Simulation summary

Q: What does MACE-MPA-0 (machine-learned potential) give for orthorhombic LaZn₃Si (Fmm2, orthorhombic)?
A: The C44 is 59.40 GPa, the Poisson's ratio νH in the Hill approximation is 0.247, the polycrystalline longitudinal elastic wave velocity vl is 4.656 km/s, the S-wave velocity of the polycrystalline material is 2.697 km/s and the elastic-constant Debye temperature TD is 332.7 K.

Task: estimate the MEAM (force field) result for tetragonal MnFe₇ (I4/mmm, tetragonal).
Answer: C44 115.7 GPa, Poisson's ratio νH in the Hill approximation 0.283, polycrystalline longitudinal elastic wave velocity vl 5.927 km/s, S-wave velocity of the polycrystalline material 3.259 km/s and elastic-constant Debye temperature TD 475.4 K

Task: estimate the PET-OMAD-S (machine-learned potential) result for hexagonal MgPdGa (P6̄2m, hexagonal).
Answer: C44 53.52 GPa, Poisson's ratio νH in the Hill approximation 0.316, polycrystalline longitudinal elastic wave velocity vl 4.513 km/s, S-wave velocity of the polycrystalline material 2.340 km/s and elastic-constant Debye temperature TD 309.4 K

Task: estimate the MACE-MPA-0 (machine-learned potential) result for tetragonal Hf₃Zn₂In (P4/mmm, tetragonal).
Answer: C44 77.98 GPa, Poisson's ratio νH in the Hill approximation 0.308, polycrystalline longitudinal elastic wave velocity vl 3.825 km/s, S-wave velocity of the polycrystalline material 2.017 km/s and elastic-constant Debye temperature TD 250.5 K

Q: What does SevenNet-l3i5 (machine-learned potential) give for Ba2SrFe2PbO9 (P-3m1)?
A: The C44 is 54.91 GPa, the highest zone-center phonon frequency of the computed cell is 533.8 cm^-1, the Poisson's ratio νH in the Hill approximation is 0.289, the polycrystalline longitudinal elastic wave velocity vl is 5.410 km/s, the S-wave velocity of the polycrystalline material is 2.947 km/s and the elastic-constant Debye temperature TD is 407.6 K.

Task: estimate the MACE-MPA-0 (machine-learned potential) result for CrIr2Rh (I-4m2).
Answer: C44 215.1 GPa, Poisson's ratio νH in the Hill approximation 0.245, polycrystalline longitudinal elastic wave velocity vl 5.867 km/s, S-wave velocity of the polycrystalline material 3.412 km/s and elastic-constant Debye temperature TD 468.6 K

Task: estimate the SevenNet-0 (machine-learned potential) result for Ru2PtNi (R3m).
Answer: C44 33.49 GPa, Poisson's ratio νH in the Hill approximation 0.419, polycrystalline longitudinal elastic wave velocity vl 5.060 km/s, S-wave velocity of the polycrystalline material 1.885 km/s and elastic-constant Debye temperature TD 267.8 K

Task: estimate the PET-OMat-S+D3(BJ) (machine-learned potential) result for trigonal RhTeBr (P3m1, trigonal).
Answer: C44 13.42 GPa and Poisson's ratio νH in the Hill approximation 0.306

Task: estimate the MACE-MPA-0 (machine-learned potential) result for FeNi6 (R-3).
Answer: C44 79.64 GPa, Poisson's ratio νH in the Hill approximation 0.301, polycrystalline longitudinal elastic wave velocity vl 6.115 km/s, S-wave velocity of the polycrystalline material 3.262 km/s and elastic-constant Debye temperature TD 487.1 K

Task: estimate the DFT (PBEsol) result for chalcopyrite ZnGeSb₂.
Answer: C44 35.19 GPa, highest zone-center phonon frequency of the computed cell 222.1 cm^-1, Poisson's ratio νH in the Hill approximation 0.275, polycrystalline longitudinal elastic wave velocity vl 3.972 km/s, S-wave velocity of the polycrystalline material 2.214 km/s and elastic-constant Debye temperature TD 241.5 K

Task: estimate the PET-OMat-S (machine-learned potential) result for rhombohedral Ti₃Nb₂Al₂ (R3̄m, rhombohedral).
Answer: C44 50.44 GPa, Poisson's ratio νH in the Hill approximation 0.320, polycrystalline longitudinal elastic wave velocity vl 5.963 km/s, S-wave velocity of the polycrystalline material 3.069 km/s and elastic-constant Debye temperature TD 396.8 K

Task: estimate the PET-OMat-S+D3(BJ) (machine-learned potential) result for trigonal PbZnSeTe (P3m1, trigonal).
Answer: C44 6.75 GPa and Poisson's ratio νH in the Hill approximation 0.314

Task: estimate the SevenNet-0 (machine-learned potential) result for tetragonal CoPt₅ (P4/mmm, tetragonal).
Answer: C44 64.98 GPa, Poisson's ratio νH in the Hill approximation 0.377, polycrystalline longitudinal elastic wave velocity vl 3.893 km/s, S-wave velocity of the polycrystalline material 1.731 km/s and elastic-constant Debye temperature TD 235.5 K

Task: estimate the PET-OMat-S (machine-learned potential) result for tetragonal RuPtNi₃Al₅ (P4mm, tetragonal).
Answer: C44 103.4 GPa, Poisson's ratio νH in the Hill approximation 0.314, polycrystalline longitudinal elastic wave velocity vl 5.820 km/s, S-wave velocity of the polycrystalline material 3.033 km/s and elastic-constant Debye temperature TD 430.9 K

Q: What does PET-OMat-S (machine-learned potential) give for tetragonal ScTiCo₂ (P4/mmm, tetragonal)?
A: The C44 is 56.58 GPa, the Poisson's ratio νH in the Hill approximation is 0.326, the polycrystalline longitudinal elastic wave velocity vl is 5.675 km/s, the S-wave velocity of the polycrystalline material is 2.884 km/s and the elastic-constant Debye temperature TD is 397.0 K.

Q: What does PET-MAD-S 1.6 (machine-learned potential) give for tetragonal Mo₄Rh₅Zn (P4/mmm, tetragonal)?
A: The C44 is 135.4 GPa, the Poisson's ratio νH in the Hill approximation is 0.297, the polycrystalline longitudinal elastic wave velocity vl is 5.651 km/s, the S-wave velocity of the polycrystalline material is 3.034 km/s and the elastic-constant Debye temperature TD is 415.6 K.

Q: What does MACE-MPA-0 (machine-learned potential) give for RbCo2Se2 (I4/mmm)?
A: The C44 is 17.78 GPa, the Poisson's ratio νH in the Hill approximation is 0.249, the polycrystalline longitudinal elastic wave velocity vl is 3.191 km/s, the S-wave velocity of the polycrystalline material is 1.843 km/s and the elastic-constant Debye temperature TD is 219.2 K.

Task: estimate the PET-OMat-S (machine-learned potential) result for SrAg2Zn2 (P4/nmm).
Answer: C44 14.13 GPa, Poisson's ratio νH in the Hill approximation 0.398, polycrystalline longitudinal elastic wave velocity vl 3.151 km/s, S-wave velocity of the polycrystalline material 1.296 km/s and elastic-constant Debye temperature TD 154.6 K

Task: estimate the PET-OMat-S (machine-learned potential) result for tetragonal BaCuAg₂In (I4mm, tetragonal).
Answer: C44 14.14 GPa, highest zone-center phonon frequency of the computed cell 147.9 cm^-1, Poisson's ratio νH in the Hill approximation 0.399, polycrystalline longitudinal elastic wave velocity vl 2.932 km/s, S-wave velocity of the polycrystalline material 1.201 km/s and elastic-constant Debye temperature TD 138.3 K

Task: estimate the PET-OMat-S (machine-learned potential) result for trigonal ZrNb₃CN₃ (P3m1, trigonal).
Answer: C44 117.8 GPa, Poisson's ratio νH in the Hill approximation 0.282, polycrystalline longitudinal elastic wave velocity vl 7.822 km/s, S-wave velocity of the polycrystalline material 4.313 km/s and elastic-constant Debye temperature TD 637.8 K

Q: What does MACE-MPA-0 (machine-learned potential) give for CaRh2GaSi (P4/nmm)?
A: The C44 is 37.03 GPa, the Poisson's ratio νH in the Hill approximation is 0.352, the polycrystalline longitudinal elastic wave velocity vl is 4.910 km/s, the S-wave velocity of the polycrystalline material is 2.345 km/s and the elastic-constant Debye temperature TD is 302.3 K.

Q: What does PET-MAD-S 1.6 (machine-learned potential) give for tetragonal SrMgPt₂Zn (I4̄m2, tetragonal)?
A: The C44 is 33.18 GPa, the Poisson's ratio νH in the Hill approximation is 0.332, the polycrystalline longitudinal elastic wave velocity vl is 3.646 km/s, the S-wave velocity of the polycrystalline material is 1.827 km/s and the elastic-constant Debye temperature TD is 222.9 K.

Task: estimate the PET-MAD-S 1.6+D3(BJ) (machine-learned potential) result for Sb4SeTe5 (R3m).
Answer: C44 23.71 GPa and Poisson's ratio νH in the Hill approximation 0.257

Q: What does PET-OMat-S (machine-learned potential) give for MgPt2Al (P4/mmm)?
A: The C44 is 73.31 GPa, the Poisson's ratio νH in the Hill approximation is 0.311, the polycrystalline longitudinal elastic wave velocity vl is 4.337 km/s, the S-wave velocity of the polycrystalline material is 2.272 km/s and the elastic-constant Debye temperature TD is 304.5 K.

Task: estimate the MACE-MPA-0 (machine-learned potential) result for tetragonal WCo₂Al (P4/mmm, tetragonal).
Answer: C44 149.3 GPa, Poisson's ratio νH in the Hill approximation 0.294, polycrystalline longitudinal elastic wave velocity vl 6.194 km/s, S-wave velocity of the polycrystalline material 3.343 km/s and elastic-constant Debye temperature TD 481.5 K

Q: What does SevenNet-l3i5 (machine-learned potential) give for Pb2SnSTe2 (P-3m1)?
A: The C44 is 32.80 GPa, the Poisson's ratio νH in the Hill approximation is 0.283, the polycrystalline longitudinal elastic wave velocity vl is 3.106 km/s, the S-wave velocity of the polycrystalline material is 1.707 km/s and the elastic-constant Debye temperature TD is 179.1 K.

Q: What does PET-OMAD-S (machine-learned potential) give for tetragonal Sc₄RhGa₃ (P4/mmm, tetragonal)?
A: The C44 is 66.69 GPa and the Poisson's ratio νH in the Hill approximation is 0.325.

Task: estimate the PET-OMat-S (machine-learned potential) result for trigonal Ti₈Al₂C₃N₃ (P3̄m1, trigonal).
Answer: C44 130.5 GPa and Poisson's ratio νH in the Hill approximation 0.212

Task: estimate the PET-MAD-S 1.6 (machine-learned potential) result for tetragonal Ba₃Ca₄ (I4/mmm, tetragonal) (remark: doubtful: it relaxed to a cell whose proportions differ from the given one's by over 8%).
Answer: C44 13.38 GPa and Poisson's ratio νH in the Hill approximation 0.292

Q: What does PET-MAD-S 1.6+D3(BJ) (machine-learned potential) give for trigonal CaMg₅P₄ (P3̄m1, trigonal)?
A: The C44 is 43.85 GPa, the Poisson's ratio νH in the Hill approximation is 0.230, the polycrystalline longitudinal elastic wave velocity vl is 7.111 km/s, the S-wave velocity of the polycrystalline material is 4.212 km/s and the elastic-constant Debye temperature TD is 511.6 K.

Q: What does MACE-MPA-0 (machine-learned potential) give for trigonal In₂Ga₂AsSb₃ (P3m1, trigonal)?
A: The C44 is 19.04 GPa, the Poisson's ratio νH in the Hill approximation is 0.297, the Vickers hardness HV from an empirical formula is 3.243 GPa, the polycrystalline longitudinal elastic wave velocity vl is 3.733 km/s, the S-wave velocity of the polycrystalline material is 2.007 km/s and the elastic-constant Debye temperature TD is 211.2 K.

Q: What does PET-MAD-S 1.6 (machine-learned potential) give for rhombohedral Cd₃Zn₂SeTe₄ (R3m, rhombohedral)?
A: The C44 is 16.05 GPa, the Poisson's ratio νH in the Hill approximation is 0.313, the polycrystalline longitudinal elastic wave velocity vl is 3.449 km/s, the S-wave velocity of the polycrystalline material is 1.799 km/s and the elastic-constant Debye temperature TD is 190.3 K.